With revPBE+SOC, we obtain for Zn₂Mg₂S₃Se (space group P3m1, #156) ((101̄0) biaxial strain, ε∥ = +2.4%, ε⊥ = 0) a mean electron mass of 0.20 electron masses.

With DFT (PBEsol), we obtain for Ni₂CaP₂ (space group I4/mmm, #139) a resistivity times mean free path, ρλ (along c) of 9.730 10⁻¹⁶ Ω m².